DD-RSH-CAM gives a Br atom occupying a S lattice site in Ge4SeS3 [P-1] (ordered alloy, Wyckoff position 2i, coordinated by 3 Ge at an average distance of 2.44 Å) (remark: this method missed its lab check) a most positive stable charge state of 1 e and a lowest stable defect charge state of -1 e. r²SCAN ΔSCF gives La on Hf's site next to interstitial H in HfSiO4 [I41/amd] (charge 0, atom: O with 1 H at 1.00 Å, 1 Si at 1.70 Å, 1 Hf at 2.35 Å and 1 La at 2.58 Å, 1.0 Å from the defect) (remark: such values missed their lab check) an O 1s XPS chemical shift relative to the defect-free host of 2.32 eV, an O 1s BE shift due to initial-state effects, relative to the perfect lattice of 1.82 eV and a screening contribution to the O 1s binding-energy shift with respect to the pristine crystal of 0.50 eV. r²SCAN on HSE06 geometries gives the complex formed by a Sn atom occupying a Hf lattice site and a La atom occupying a Hf lattice site in monoclinic HfO2 (charge 0, spin 1/2, about C1 symmetry, nucleus: Sn with 6 O at 2.00 to 2.13 Å, part of the defect, 2.79 Å from the atom with the most spin) (remark: the isotropic part lacks core polarization) a Fermi contact term of the ¹¹⁹Sn hyperfine interaction of 72.2 MHz and a ¹¹⁹Sn dipolar hyperfine coupling T (A∥ = a_iso + 2T) of 3.54 MHz. ωB97M-V/SMD//B3LYP-D4 gives the aqueous-phase oxidation of SiH(GeH3)2-GeH3 (a model cluster for SiGe) with H2SO5 at the Si-Ge bond (one-step oxidation by 1 molar preassociated etchant with 3 added explicit waters) (remark: this method missed its lab check; ωB97M-V's barriers for Ge and SiGe are far above those from measured etch rates) a ΔG‡ at 25 °C (maximum rise in G from the reactants or any prior minimum) of 142.8 kJ/mol and a log10(k_Eyring/s⁻¹) per bond at 25 °C with 1 mol/L pre-associated etchant of -12.2. B3LYP-D4/C-PCM gives the hydrolysis of the Ge-H bond of GeH2(GeH3)-H (a cluster model of germanium) by water assisted by H3PO4 in aqueous solution (1 M etchant, +3 explicit H2O, direct reaction, no adduct formed) (remark: this method missed its lab check; ωB97M-V's barriers for Ge and SiGe are far above those from measured etch rates) a G(top) − G(bottom) at 25 °C for the two points that set the ωB97M-V barrier of 145.4 kJ/mol. r²SCAN predicts that a Zn atom (bonded to 4 O; to 5 O without the defect; 2.84 Å from the defect) at interstitial H (charge +1; as a hydroxyl; nearest metals In at 2.6 Å, In at 2.6 Å, In at 2.6 Å, In at 2.8 Å and Zn at 2.8 Å) in amorphous In-Zn oxide (In:Zn = 5:1) (remark: not checked against measurements; a learned potential made the glass; includes a lasting rearrangement of the glass; without the cell's charged background, about 0.2 eV higher per unit of positive charge; with the core hole its sign may differ) has an initial-state Zn 1s core-level binding energy shift relative to the Zn average in the defect-free film of 0.39 eV and a ΔEB(Zn 1s, initial state) with respect to the same site in the defect-free cell of 0.15 eV. HSE06 on r²SCAN geometries gives a Zn atom (bonded to 4 O; 3.81 Å from the defect) at interstitial H (charge -1; as a hydroxyl; nearest metals Zn at 2.4 Å, Zn at 2.5 Å, Ga at 2.9 Å, Ga at 3.2 Å and In at 3.3 Å) in In-Ga-Zn oxide (amorphous, 3:1:2 metal atomic ratio) (remark: such values missed their lab check; a learned potential made the glass; it may ionize in a larger cell; metals trap two of the electrons, and in HSE06 such forms are almost never as stable as charge +1; includes a lasting rearrangement of the glass) a ⁶⁷Zn C_Q of 14.1 MHz. PBEsol on r²SCAN geometries predicts that an extra Na atom in amorphous Ti47N33O20 (relaxed from the largest voids, mean over sites) (remark: not checked against measurements; a learned potential made the glass) has a solution energy with respect to elemental bulk Na of 0.45 eV.